First-principles data

Q: What does rVV10 give for a Ta-on-W substitution (site 1 of 2) in orthorhombic MoW2SnS8 in Pmm2, no. 25 (1 in every 4 substituted)?
A: The DOS within ~0.4 eV of E_F is 0.319 states/eV per atom.

Q: What does DFT-r2SCAN give for a (110)-oriented surface of tetragonal Al2ScLa in P4/mmm, no. 123 (slab thickness = 12.5 Å)?
A: The work function φ is 3.3 eV.

Q: What does DFT-HSE06 give for a (101)-oriented surface of tetragonal CaRbCl3 in P4/mbm, no. 127 (slab thickness = 6.5 Å)?
A: The mean distance to the closest neighbouring atom is 2.804 Å, the distance between the top and bottom atomic planes of the slab is 6.027 Å and the minimum interatomic distance is 2.628 Å.

Q: What does PET-MAD-S 1.6 (machine-learned potential) give for a neutral C vacancy (next to 3 Ta and 2 W) in Ta3W5C3N5 in Pm (32-atom cell, from the pure elements) (remark: doubtful: it relaxed to a cell whose proportions differ from the given one's by over 8%)?
A: The energy of formation is 1.7 eV.